B5AlN6 [R3], +2% uniaxial strain along [0001]
functional: PBE
strain energy per atom: 5.276 meV atom⁻¹
stress along the uniaxial loading direction (positive for tension): 12.49 GPa

In (indium) [I4/mmm, no. 139], +2.4% equibiaxial strain in (001)
functional: PBE
remark: doubtful
strain energy per atom: 3.560 meV atom⁻¹